Computed values

We ran r²SCAN on Ca2CuFeO3Se (P4/nmm) and found that its calculated density is 4.81 g/cc, its formation energy with respect to competing phases is 11 meV per atom and its cohesive energy of the solid is 5.05 eV atom⁻¹. We ran PBE on F6InY (Imma) and found that its calculated density is 2.72 g/cc, its formation energy with respect to competing phases is 16 meV per atom and its cohesive energy of the solid is 4.97 eV atom⁻¹.